- IrPtZnAl (P4mm): r²SCAN interband ε<sub>2</sub> at 3 eV 10, interband ε<sub>2</sub> at 5 eV 6.5
- C<sub>5</sub>H<sub>5</sub>ClNO<sub>4</sub>Re (P2<sub>1</sub>/c): r²SCAN+rVV10 C 2p orbital occupancy per atom 2.7, normalized first moment of the occupied C 2p projected density of states about the VBM -4.56 eV, O 2p orbital occupancy per atom 4.7, normalized first moment of the occupied O 2p projected density of states about the VBM -1.96 eV, Cl 3p orbital occupancy per atom 5.0, normalized first moment of the occupied Cl 3p projected density of states about the VBM -2.61 eV
- Pd<sub>3</sub>Au<sub>2</sub>In<sub>4</sub> (C2/m): r²SCAN nearest-neighbour bond length d(Pd–In) 2.76 Å, nearest-neighbour bond length d(Pd–Au) 2.83 Å
- SrAg<sub>2</sub>GeSeS<sub>3</sub> (P1): r²SCAN + spin-orbit coupling VB spin splitting 0.00 meV, valence-band spin-splitting constant 0.05 eV Å, conduction-band spin splitting 0.00 meV, SOC-induced spin-splitting parameter α (conduction band) 0.08 eV Å